{"formula": "hexagonal Mg₄Zn₃", "sg": "P6₃/m, No. 176", "case": "(0001) facet, 9.2 Å film", "xc": "optPBE-vdW", "remark": "doubtful: it includes the strain energy of another functional's geometry", "surface energy [J m-2]": 0.63}
{"formula": "SrLa2Cu6", "sg": "P6/mmm", "case": "(10-10) surface, 12.8 Å film", "xc": "GGA-PBEsol", "surface energy [J m-2]": 1.28}
{"formula": "orthorhombic CsBeF₃", "sg": "P2₁2₁2₁, No. 19", "case": "(100) facet, 9.6 Å film", "xc": "r²SCAN", "surface energy [J m-2]": 0.29}
{"formula": "tetragonal MgWRh₂", "sg": "P4/mmm, No. 123", "case": "(110) facet, 10.1 Å film", "xc": "r2SCAN+SOC", "surface energy [J m-2]": 2.10}
{"formula": "tetragonal AgInSn₂", "sg": "P4/mmm, No. 123", "case": "(110) facet, 11.7 Å film", "xc": "optB88-vdW", "remark": "doubtful: it includes the strain energy of another functional's geometry", "surface energy [J m-2]": 0.46}
{"formula": "Ti2Ru3Ga", "sg": "P-3m1", "case": "(10-10) surface, 11.1 Å film", "xc": "MACE-MPA-0 (machine-learned potential)", "surface energy [J m-2]": 2.58}
{"formula": "hexagonal Y₂TeS", "sg": "P6₃/mmc, No. 194", "case": "(11-20) facet, 6.0 Å film", "xc": "PET-MAD-S 1.6 (machine-learned potential)", "surface energy [J m-2]": 0.94}
{"formula": "orthorhombic Pt₅Ni", "sg": "Cmmm, No. 65", "case": "(010) facet, 5.8 Å film", "xc": "GGA-PBEsol", "surface energy [J m-2]": 2.10}
{"formula": "tetragonal Y₃Cu₂Al", "sg": "P4/mmm, No. 123", "case": "(110) facet, 9.7 Å film", "xc": "OFR2", "remark": "doubtful: it includes the strain energy of another functional's geometry", "surface energy [J m-2]": 1.17}
{"formula": "orthorhombic ZrTa₃Ga₂", "sg": "Fmm2, No. 42", "case": "(110) facet, 8.9 Å film", "xc": "BEEF-vdW", "remark": "doubtful: it includes the strain energy of another functional's geometry", "surface energy [J m-2]": 2.22}
{"formula": "monoclinic Ca₅Pt₂", "sg": "C2/c, No. 15", "case": "(001) facet, 11.2 Å film", "xc": "AM05", "remark": "doubtful: it includes the strain energy of another functional's geometry", "surface energy [J m-2]": 0.91}
{"formula": "TaW2Mo", "sg": "P4mm", "case": "(110) surface, 9.0 Å film", "xc": "WC", "remark": "doubtful: it includes the strain energy of another functional's geometry", "surface energy [J m-2]": 3.33}
{"formula": "orthorhombic Ni₃AsS", "sg": "Pmc2₁, No. 26", "case": "(110) facet, 9.5 Å film", "xc": "optB88-vdW", "remark": "doubtful: it includes the strain energy of another functional's geometry", "surface energy [J m-2]": 1.17}
{"formula": "monoclinic Ca₅S₄Se", "sg": "C2/m, No. 12", "case": "(010) facet, 8.0 Å film", "xc": "r²SCAN", "surface energy [J m-2]": 0.98}
{"formula": "Ca2YAu2AgIn3", "sg": "Amm2", "case": "(010) surface, 6.8 Å film", "xc": "MACE-MPA-0 (machine-learned potential)", "surface energy [J m-2]": 0.78}
{"formula": "tetragonal RhCu", "sg": "I4₁/amd, No. 141", "case": "(100) facet, 11.1 Å film", "xc": "r²SCAN", "surface energy [J m-2]": 2.11}